Simulation summary

zinc oxysulfate (Cmcm) by HSE06 → calculated band gap 5.60 eV
paolovite (SnPd2), (210)-oriented surface by r²SCAN → work function 4.66 eV
dibarium trisilicate (P2_1) by derived from the study of a defect (r2SCAN, against HSE06's band edges), and from the study of self-trapping (r2SCAN, with the carrier's self-interaction removed) → cost of replacing a hole by a proton -1.02 eV
Ni3O5B (Pbam) by HSE06 (remark: the magnetic order is undecided) → largest atomic moment 1.72 μB, magnetisation 0.43 T, lead of parallel spins over the best other order -4 meV per magnetic atom
Pd3Zr3Sb4 (I-43d), (110)-oriented surface, another termination by r2SCAN+rVV10 (remark: may be polar) → surface energy 1.42 J/m2
Nb8TiLu7C16 (P-1) by r²SCAN → density 9.32 g/cm³, energy above competing phases 11 meV/atom, cohesive energy 7.20 eV/atom, states at Fermi level 0.16 per eV per atom
dinickel boride (I4/mcm), (211)-oriented surface, spin-paired calculation by PBEsol → surface energy 2.57 J/m2
Ba3O (R-3), (02-21) surface by r²SCAN (remark: perhaps lowered by a distortion) → surface energy 0.13 J/m2
NiMo6Te8 (P1), (001) surface by RPBE → adsorption energy of H by RPBE 0.30 eV, adsorption energy of OH by RPBE 0.172 eV, adsorption energy of H less that of OH by RPBE 0.13 eV
V3Ga2O8 (P6_3mc) by r²SCAN → volume 10.3 Å³/atom
IrRuO4 (Cmmm) by r²SCAN → shear modulus 108 GPa, Young's modulus 288 GPa
Ga3Zr2 (Fdd2) by r²SCAN → formation energy -0.69 eV/atom
AlZn2AgO4 (Pmn2_1) by r2SCAN+rVV10 → net magnetic moment 0.00 μB/atom
AlNaTe3 (P2_1/c), (100)-oriented surface by band alignment in G0W0 (on r2SCAN's bands) → ionisation energy by G0W0 6.04 eV, electron affinity by G0W0 at the most stable face 3.88 eV
LuGaB2O6 (R-3) by HSE06 → complexity factor of the electrons in HSE06 1, electron mass in HSE06, in the lightest direction 0.51 mₑ, electron mass in HSE06, in the heaviest direction 0.93 mₑ, least vertical distance from the electrons' band to the next, near its edge, in HSE06 1.5 eV, assured complexity factor of the electrons in HSE06 1, assured density-of-states mass of the electrons in HSE06 0.60 mₑ
Zn8Ge8MoTe7O48 (P312) by r2SCANh → volume 10.7 Å³/atom